Computed values

1. splitting of surface-bound ZnCl into adsorbed zinc and chlorine atoms on Ir(111): harmonic transition-state theory on RPBE//rev-vdW-DF2 log10 of the forward rate coefficient in s⁻¹ at 200 °C 2.7, log10 of the forward rate coefficient in s⁻¹ at 300 °C 4.3, log10 of the forward rate coefficient in s⁻¹ at 400 °C 5.4, 300 °C reverse rate constant per site at unit coverages, log10(k/s⁻¹) 11.4
2. dissociation step *Zn(C2H5)2 → *Zn(C2H5) + *C2H5 on F/Mo(110) with 10.7 F atoms per nm² already on the surface, cell cross-section 1.12 nm^2: harmonic transition-state theory on RPBE//rev-vdW-DF2 (remark: the layer rearranges into a higher form than its reference, and a lower one may exist; an adsorbed state may be short-lived; the layer has a lower arrangement that the search missed; no saddle, as the path falls straight to the products; may be too fast, as any rise to the separated fragments isn't counted) log10 of the forward rate coefficient in s⁻¹ at 200 °C 10.2, log10 of the forward rate coefficient in s⁻¹ at 300 °C 10.6, log10 of the forward rate coefficient in s⁻¹ at 400 °C 10.9
3. conversion of adsorbed Ru(acac)3 and adsorbed atomic oxygen into adsorbed Ru(CH3C(O)CHC(CH2)O)(acac)2 and adsorbed OH on Ru(10-15), acac: acetylacetonate: harmonic transition-state theory on rev-vdW-DF2 (remark: this method missed its lab check on barriers) log10 of the site-normalized forward rate constant in s⁻¹ at unit coverages, 200 °C 1.1, log10 of the site-normalized forward rate constant in s⁻¹ at unit coverages, 300 °C 2.9, log10 of the site-normalized forward rate constant in s⁻¹ at unit coverages, 400 °C 4.1, 300 °C reverse rate constant per site at unit coverages, log10(k/s⁻¹) -1.2
4. the reaction Al(C2H5)I2* → Al(C2H5)I* + I* on Al-terminated γ-TiAl(110): harmonic transition-state theory on rev-vdW-DF2 (remark: this method missed its lab check on barriers) log10 of the forward rate coefficient in s⁻¹ at 200 °C 11.9, log10 of the forward rate coefficient in s⁻¹ at 300 °C 12.0, log10 of the forward rate coefficient in s⁻¹ at 400 °C 12.0, 300 °C reverse rate constant per site at unit coverages, log10(k/s⁻¹) 11.6, reactive sticking coefficient at 300 °C (log10) 0.0